DFT results

We ran r2SCAN meta-GGA on MgGa2 [P63/mmc] and found that its shear modulus of elasticity is 16 GPa and its elastic modulus (E) is 45 GPa.